- ordered SnS0.4Te0.6 in No. 8, biaxial ε_∥ = +2%, (001) plane: DFT-LDA lowest optical phonon at the zone centre (negative if imaginary) 29.26 cm⁻¹
- Li3ClI2 in No. 44, +1.5% (001) biaxial strain, out-of-plane dimension fixed: r²SCAN lowest optical phonon at the zone centre (negative if imaginary) 46.76 cm⁻¹, mean electronic relative permittivity 2.855, long-wavelength refractive index (mean over directions) 1.690